DFT results

Crystal; Symmetry; Functional; Remark; Formation energy referenced to the Pm phases of Ga2BP3 and Al2BP3 [meV/atom]
Al3GaB2P6; Pm; RPBE; doubtful: it includes the strain energy of another functional's geometry; 3.555